First-principles data

At the r²SCAN ΔSCF level, an O atom (neighbours In at 2.04 Å (which has 5 O), In at 2.06 Å (4 O), In at 2.14 Å (4 O); 2.99 Å from the defect) at interstitial H (charge -1; as H on metal; nearest metals In at 1.7 Å, In at 3.0 Å, Ga at 3.2 Å, In at 3.3 Å and Zn at 3.6 Å) in low-density non-crystalline InGaZnO4 (mass density 4.75 g/cm³) (remark: not checked against measurements; a learned potential made the glass; usually not the lowest form at this charge; without the cell's charged background, about 0.2 eV higher per unit of positive charge) shows a core-level O 1s binding-energy shift (relative to its element's mean in the defect-free film) of -0.62 eV.